{"formula": "monoclinic HfAg2O3", "sg": "No. 12", "xc": "DFT-r2SCAN", "calculated minimum direct band gap [eV]": 1.74}
{"formula": "trigonal Fe2CuTlSe4", "sg": "No. 144", "xc": "HSEsol", "calculated minimum direct band gap [eV]": 1.45, "calculated band gap with SOC [eV]": 1.41, "crystal density [g cm⁻³]": 6.04, "ΔE vs. competing phases [meV/atom]": 61}